Simulation summary

Task: estimate the PBEsol result for LiRhSe2 in P-3m1, #164.
Answer: lowest Γ-point phonon frequency excluding acoustic modes (imaginary reported as negative) 182.3 1/cm

Task: estimate the PBEsol result for CdZn2SeTe2 in P3m1, #156.
Answer: lowest Γ-point phonon frequency excluding acoustic modes (imaginary reported as negative) 31.27 1/cm

Task: estimate the PET-OMat-S (machine-learned potential) result for Nb2WCo4Ag in Pmmm, #47.
Answer: lowest Γ-point phonon frequency excluding acoustic modes (imaginary reported as negative) 96.61 1/cm

Task: estimate the MACE-MPA-0+D3(BJ) (machine-learned potential) result for CaMgPH in R-3m.
Answer: lowest Γ-point phonon frequency excluding acoustic modes (imaginary reported as negative) 126.9 1/cm

Q: What does rVV10 give for C14H22CuN4 in P-1, #2 (at 0.5 GPa) (remark: doubtful: the cell isn't fully relaxed)?
A: The lowest Γ-point phonon frequency excluding acoustic modes (imaginary reported as negative) is 25.43 1/cm.

Q: What does PBEsol give for RbIBr6 in R-3m, #166?
A: The lowest Γ-point phonon frequency excluding acoustic modes (imaginary reported as negative) is -39.94 1/cm, the strong-absorption edge at α = 10 × 10⁴ cm⁻¹ is 0.690 eV, the refractive index at 589 nm is 1.097, the refractive index at 193 nm is 1.930 and the optical constant k at λ = 193 nm is 0.205.

Task: estimate the MACE-MPA-0 (machine-learned potential) result for Fe5CoNi2 in I4/mmm, #139.
Answer: lowest Γ-point phonon frequency excluding acoustic modes (imaginary reported as negative) 115.5 1/cm

Q: What does PBEsol give for CsRbPdSi2 in P3m1, #156?
A: The lowest Γ-point phonon frequency excluding acoustic modes (imaginary reported as negative) is 17.45 1/cm.

Q: What does SevenNet-l3i5 (machine-learned potential) give for Rh3Pd2 in R-3m, #166?
A: The lowest Γ-point phonon frequency excluding acoustic modes (imaginary reported as negative) is 60.22 1/cm.

Q: What does LDA give for AuIn3P2Te2 in P-4m2, #115?
A: The lowest Γ-point phonon frequency excluding acoustic modes (imaginary reported as negative) is 14.52 1/cm.

Q: What does r²SCAN+D3(BJ) give for Cu2TeBr6 in R-3, #148?
A: The lowest Γ-point phonon frequency excluding acoustic modes (imaginary reported as negative) is 45.20 1/cm.

Task: estimate the PBEsol result for AuCuZn2 in Pmmn, #59.
Answer: lowest Γ-point phonon frequency excluding acoustic modes (imaginary reported as negative) 60.21 1/cm

Task: estimate the PBEsol result for ZrWO4 in I4_1/amd, #141.
Answer: lowest Γ-point phonon frequency excluding acoustic modes (imaginary reported as negative) -87.98 1/cm

Q: What does HSE06 give for CaYIr2Ga in Imm2?
A: The lowest Γ-point phonon frequency excluding acoustic modes (imaginary reported as negative) is 87.96 1/cm.

Task: estimate the r²SCAN result for Na4UO5 in I4/m.
Answer: lowest Γ-point phonon frequency excluding acoustic modes (imaginary reported as negative) 118.5 1/cm, average high-frequency dielectric constant 3.317, n_avg (long-wavelength limit, mean over directions) 1.821 and ne − no 0.089

Task: estimate the PET-OMAD-S+D3(BJ) (machine-learned potential) result for HgCd3SeTe3 in Cm, #8.
Answer: lowest Γ-point phonon frequency excluding acoustic modes (imaginary reported as negative) 16.88 1/cm

Q: What does SevenNet-l3i5 (machine-learned potential) give for ScTi2Fe3 in P4/mmm?
A: The lowest Γ-point phonon frequency excluding acoustic modes (imaginary reported as negative) is 107.5 1/cm.

Task: estimate the LDA result for a two-dimensional (2D) nanosheet of CdSnSeTe (+1% biaxial strain in its plane).
Answer: lowest Γ-point phonon frequency excluding acoustic modes (imaginary reported as negative) 14.31 1/cm

Q: What does PBEsol give for LiLuRhSb in F-43m, #216?
A: The lowest Γ-point phonon frequency excluding acoustic modes (imaginary reported as negative) is 146.0 1/cm.

Q: What does SG4 give for Mg2SnSe4 in I-42m, #121?
A: The lowest Γ-point phonon frequency excluding acoustic modes (imaginary reported as negative) is 63.56 1/cm, the average high-frequency dielectric constant is 5.973 and the n_avg (long-wavelength limit, mean over directions) is 2.444.

Q: What does HSE06+D3 give for C22F14 (perfluoropentacene) in C2/m, #12 (at 8 GPa)?
A: The lowest Γ-point phonon frequency excluding acoustic modes (imaginary reported as negative) is 22.69 1/cm.

Q: What does PBEsol give for Al5SiS4 in I4/m?
A: The lowest Γ-point phonon frequency excluding acoustic modes (imaginary reported as negative) is 109.5 1/cm.

Task: estimate the PBEsol result for Hg2Zn3S2Se3 in Imm2, #44.
Answer: lowest Γ-point phonon frequency excluding acoustic modes (imaginary reported as negative) 11.51 1/cm

Task: estimate the AM05 result for NiAgAl2 in Fm-3m, #225.
Answer: lowest Γ-point phonon frequency excluding acoustic modes (imaginary reported as negative) 136.3 1/cm

Q: What does HSE06 give for MgZnS2 in P-4m2, #115 (+1.5% biaxial strain in the (001) plane)?
A: The lowest Γ-point phonon frequency excluding acoustic modes (imaginary reported as negative) is 113.9 1/cm.

Task: estimate the HISS result for MoRu4Al3 in P4/mmm.
Answer: lowest Γ-point phonon frequency excluding acoustic modes (imaginary reported as negative) 175.5 1/cm

Task: estimate the PET-OMat-S (machine-learned potential) result for Zr4RuGa in P4/mcc, #124.
Answer: lowest Γ-point phonon frequency excluding acoustic modes (imaginary reported as negative) 42.50 1/cm

Task: estimate the MACE-MPA-0+D3(BJ) (machine-learned potential) result for Cd3MnS3Se in Amm2.
Answer: lowest Γ-point phonon frequency excluding acoustic modes (imaginary reported as negative) 28.08 1/cm

Q: What does r²SCAN+D3(BJ) give for C6H4Br2O2Se in Pc (at 1.5 GPa)?
A: The lowest Γ-point phonon frequency excluding acoustic modes (imaginary reported as negative) is 28.86 1/cm.

Task: estimate the MACE-MPA-0 (machine-learned potential) result for Zr3Ta4C7 in R3m, #160.
Answer: lowest Γ-point phonon frequency excluding acoustic modes (imaginary reported as negative) 67.57 1/cm

Q: What does MACE-MPA-0 (machine-learned potential) give for La2RuGa10 in I4/mmm?
A: The lowest Γ-point phonon frequency excluding acoustic modes (imaginary reported as negative) is 23.38 1/cm.

Task: estimate the optB86b-vdW result for Cr3Si (trichromium silicide) in Fm-3m, #225.
Answer: lowest Γ-point phonon frequency excluding acoustic modes (imaginary reported as negative) 178.6 1/cm